When dissociative electron attachment to gas-phase LaCl3(AsH3) yielding Cl⁻ and LaCl2(AsH3) is calculated with r2SCAN-D4//ωB97X-D3(BJ) (remark: not checked against measurements), the thermochemical threshold at 0 K is 1.84 eV. We ran PBE0-D3(BJ)//ωB97X-D3(BJ) on the gas-phase insertion MoO2Br2 + SiF2 → MoO2(SiBrF2)Br (remark: the same calculation in ωB97M-V missed its lab check on activation energies; a lower saddle may exist; part of the path wasn't followed, so the barrier may be higher) and found that its H(TS) − ΣH(isolated reactants) at 298 K for the singlet path is -2.6 kJ/mol. When the reaction Ir(EtCp)(cod)* + O* → Ir(cod)* + cyclo[C(CH2CH3)(O)CHCHCHCH]* on Ir(111) (cod: 1,5-cyclooctadiene) is calculated with harmonic transition-state theory on r2SCAN+rVV10//rev-vdW-DF2 (remark: the same calculation in rev-vdW-DF2 missed its lab check on barriers; DFT didn't follow the whole path), the log10 of the site-normalized forward rate constant in s⁻¹ at unit coverages, 200 °C is 8.5, the log10 of the site-normalized forward rate constant in s⁻¹ at unit coverages, 300 °C is 9.1, the log10 of the site-normalized forward rate constant in s⁻¹ at unit coverages, 400 °C is 9.6 and the 300 °C reverse rate constant per site at unit coverages, log10(k/s⁻¹) is -13.7. When a vacancy of Ga next to interstitial H in InGaZnO4 [P2/m] (with its cations ordered, net spin 1 μB at charge +1 and 0 μB at charge 0) is calculated with DD-r2SCAN + one-dimensional multiphonon theory with HSE06 coupling (remark: one charge is never the lowest (negative U); the carrier changes its orbital on the way; other routes probably dominate; such values missed their lab check badly, and real capture can be far faster), the electron capture cross section by direct multiphonon emission at 300 K for the defect in charge state +1 is 1.9e-18 cm². We ran rev-vdW-DF2 on the CH3* + O* → CH2* + OH* step on the (0001) surface of Ru (remark: not checked against measurements) and found that its reaction energy relative to isolated adsorbed species, without coadsorbate interactions is 0.54 eV. We ran LAK on Ca7Tl3N2 [Cmmm] (r2SCAN structure, axes c < a < b) and found that its ρλ along the a axis at constant λ is 26.5 ×10⁻¹⁶ Ω m², its ρ₀λ product along b (constant mean free path approximation) is 46.5 ×10⁻¹⁶ Ω m², its (ρ₀λ)_c, constant mean free path is 13.8 ×10⁻¹⁶ Ω m² and its product of bulk resistivity and electron mean free path ρ_0λ (constant λ, conductivity averaged over directions) is 22.8 ×10⁻¹⁶ Ω m². When a C dopant on an O site in hexagonal lanthanum oxide (on the 1a site with 6 La + 6 O neighbours at a mean 2.94 Å) is calculated with HSE06 (remark: r2SCAN misplaces the host's 4f levels; an unsure finite-size correction; the host's gap may be too narrow), the (+6/+4) defect level above the top of the valence band is 2.27 eV and the (+6/+4) defect level below the bottom of the conduction band is 3.00 eV. When gaseous MoCl3(NMe2) (name: trichloro(dimethylamido)molybdenum) is calculated with ωB97M-V without VV10//ωB97X-D3(BJ) (remark: not checked against measurements), the mean static electronic polarizability ⟨α⟩ is 18.3 Å^3. We ran r2SCAN on the O-site N dopant in amorphous InGaZnO (In/Ga/Zn = 2/3/1) (at an O site originally bonded to Ga at 1.83 Å, In at 2.01 Å, In at 2.33 Å, Fermi level at the conduction band minimum, against ½N2 and ½O2) (remark: a learned potential made the glass; not checked against measurements, and a related check on crystals missed; a single hole may be bound too weakly; one site in one model) and found that its energy required to form the defect in charge state 0 is 4.41 eV. When the gas-phase dissociative electron attachment e⁻ + WMe6 → WMe5⁻ + CH3 is calculated with B2GP-PLYP-D3(BJ)//ωB97X-D3(BJ) (remark: not checked against measurements), the thermochemical threshold at 0 K is 0.74 eV. When the reaction Hf* + 4 F* + 4 CH4(g) → Hf vacancy + Hf(CH3)4(g) + 4 HF(g) at a top Hf atom (originally bonded to 6 F) on amorphous-phase HfF4 (1.39 nm² cell) is calculated with r2SCAN+rVV10 (remark: this method missed its lab check on which materials etch; one site of one small amorphous model), the overall reaction energy per removed atom is 12.85 eV. When Dy-substituted polar orthorhombic HfO2 with Dy on 12.5% of cation sites and 3.12% of the O sites vacant to compensate it (stress-free, one quasi-random Hf28Dy4O62 cell, uniform polarization reversal with oxygen crossing the cation planes, through Pbcm) is calculated with r2SCAN+rVV10 (remark: this method missed its lab check; real films switch at far lower fields), the intrinsic coercive field from max. dE/dP along the path, forward switching is 21.9 MV/cm and the E_c,int from the path's maximum slope, backward direction is 30.1 MV/cm. When the 180-degree domain wall lying in (100) in ferroelectric Pca21 Zr0.75Hf0.25O2 (with the tetragonal pattern kept and the polar layers shifted by half a cell, cations ordered with one Hf in each 12-atom cell) is calculated with r2SCAN (remark: not checked against measurements), the ΔP across the wall (O staying in its cation tetrahedron) is 103.6 μC cm⁻². We ran LDA on Ca-substituted perovskite BaZrO3 (4 Ca on Ba sites per 8 formula units) (one quasi-random cell, stress-free, space group Pm, pseudocubic axes a ≤ b ≤ c) (remark: not checked against measurements; the perovskite cell's tilts and polarity may come from its cation order) and found that its ⟨B–X–B⟩ angle (B = octahedral cation, X = bridging anion) is 154.1 degrees and its greatest deviation of any interaxial angle from 90° is 0.1 degrees. When a MgO(100) slab with 8.5 HF per nm² adsorbed on its originally bare surface (1.41 nm² cell) is calculated with RPBE//r2SCAN+rVV10 (remark: a rebuilt layer, which a real surface needn't reach), the ΔV_vac relative to the unmodified surface, referenced to the bulk-like potential in the slab interior is 0.04 eV. We ran RPBE//r2SCAN+rVV10 on the reaction HF(g) → HF(surface, split or whole) on initially bare monoclinic ZrO2(-111), after adsorbing 10.5 HF per nm² (1.33 nm² cell) (remark: not checked against measurements; a rebuilt layer, which a real surface needn't reach) and found that its mean ΔE_rxn from zero up to this coverage is -0.95 eV and its mean energy of reaction for raising the coverage from 6.8 per nm² to this value is -0.49 eV. We ran RPBE//r2SCAN+rVV10 on the reaction Sn* + 4 F* + SiI4(g) → Sn vacancy + SnF3I(g) + SiFI3(g) at a top Sn atom (originally bonded to 6 F) on (001) surface of SnF4 (1.65 nm² cell) (remark: r2SCAN+rVV10 missed its lab check on which materials etch) and found that its overall reaction energy per removed atom is 0.25 eV. We ran r2SCAN+rVV10//rev-vdW-DF2 on the (221) platinum dialuminide surface [Fm-3m] (outer planes as cut: Pt/Al2/Pt/Al2 at depths of 0.0/0.5/1.0/1.5 Å) (remark: not checked against measurements) and found that its work function is 4.42 eV. When tantalum cluster (n = 4) on a bare monoclinic-phase HfO2(-111) substrate (unreacted with the surface) is calculated with PBEsol (remark: the same calculation in r2SCAN+rVV10 missed its lab check), the energy of the heaped or upright form less the flat-lying form is 0.32 eV. When a C atom (bonded to 3 H and Al; one of 2 alike) of intact adsorbed AlMe2(OiPr) on p(2×1)-O/Mo(110) (0.5 ML, threefold hollow) (coverage 0.89 per nm²) is calculated with r2SCAN ΔSCF on r2SCAN+rVV10 geometries (remark: not checked against measurements; at best metastable, as a reacted form is lower), the initial-state part of the C 1s shift (relative to C bonded to 3 H and Al in gaseous AlMe2(OiPr), after adding the adsorbate-free surface's work function) is 0.38 eV. We ran HSE06 ΔSCF on r2SCAN+rVV10 geometries on a Si atom (in C3H9Si; bonded to 3 C, and to N of the surface) of the adsorbed product of the step N-H* + SiMe3(NMe2) → N-SiMe3* + HNMe2 on GaN(10-10) surface with every topmost Ga capped by one NH2 and every topmost N by one H (coverage 1.01 per nm²) (remark: its lab check passed, but had no case like this; the product may have lower forms) and found that its binding energy E_b of the silicon 2p3/2 level with respect to the vacuum level of the surface without adsorbates (calibrated to one measured line) is 104.67 eV. We ran r2SCAN+rVV10 on the etch step (*Si)2(*SiF)GeF + F2(g) → (*Si)(*SiF)GeF2 + *SiF (F2 breaking the Ge-Si back bond; Ge in place of the reacting Si atom) on Si(100)-(2×1), with one F on each dimer atom (1.18 nm² cell) and found that its ΔE_ZPE for the reaction, from isolated reactants to product is 0.06 eV. We ran rev-vdW-DF2 on dissociation of adsorbed COH into CO* and H* on Si-terminated t-MoSi2(112) (tetragonal) (remark: not checked against measurements) and found that its reaction energy relative to isolated adsorbed species, without coadsorbate interactions is -0.40 eV. We ran ωB97M-V//ωB97X-D3(BJ) on the gas-phase dissociative ionization e⁻ + RuEt(CO)2 → RuEt(CO) + CO⁺ + 2 e⁻ (remark: not checked against measurements) and found that its thermochemical threshold at 0 K is 15.95 eV.